Simulation summary

1. cubic LuNi4Al [F-43m]: PBEsol+DMFT maximum long-time d-shell magnetic moment in the paramagnetic phase 0.082 μ_B, largest instantaneous d-shell magnetic moment 1.018 μ_B, mass enhancement factor 1.424
2. Nb2FePtSn2 [I-42d]: AK13 (remark: doubtful) effective mass of electrons 0.27 m_e
3. monoclinic ordered Ga0.5Al0.5As0.5P0.25Sb0.25 [P2]: PBEsol effective mass of electrons 0.09 m_e
4. tetragonal CaGa2SiN4 [I-42m]: PBEsol (remark: without LO-TO splitting) highest phonon wavenumber at q = 0 (without LO–TO splitting) 822 1/cm
5. Tl2PbI4 [C2/m]: HSE06 V/N 45.1 Å³/atom
6. Ca2SnO4 [Pbam], +3% biaxial strain in the (001) plane, other dimensions held: r2SCAN elastic strain energy 21.14 meV/atom, mean in-plane stress σ∥ (positive = tensile) 8.059 GPa
7. tetragonal ordered Sn0.5Ge0.5As [I-42d]: PBEsol V/N 23.9 Å³/atom
8. tetragonal Pt2AuCu [P4/mmm]: EAM (force field) elastic tensor component C44 85.30 GPa, Hill-averaged Poisson ratio 0.378, polycrystalline P-wave velocity 4.076 km/s, polycrystalline transverse sound velocity 1.806 km/s, Debye temperature ΘD from the average sound velocity 249.3 K